Computed values

formula  space group  functional  result
Au5Ge2As3  I4/mmm  r²SCAN+rVV10  mass per unit volume 11.75 g/cm3; formation energy ΔEcp relative to the most competing phases 200 meV atom⁻¹; cohesive energy per atom 3.51 eV per atom; electronic density of states at the Fermi level N(EF) 0.41 per eV per atom
Sr3Tm2Si5  Immm  DFT-r2SCAN  mass per unit volume 4.80 g/cm3; formation energy ΔEcp relative to the most competing phases 146 meV atom⁻¹; electronic density of states at the Fermi level N(EF) 0.41 per eV per atom
V₂Fe₄ZnSi  P4/mmm, No. 123  DFT-r2SCAN  mass per unit volume 7.45 g/cm3; formation energy ΔEcp relative to the most competing phases 80 meV atom⁻¹; cohesive energy per atom 4.43 eV per atom; electronic density of states at the Fermi level N(EF) 0.38 per eV per atom
PbZn2O4  Imma  DFT-r2SCAN  mass per unit volume 7.77 g/cm3; formation energy ΔEcp relative to the most competing phases 27 meV atom⁻¹; cohesive energy per atom 3.77 eV per atom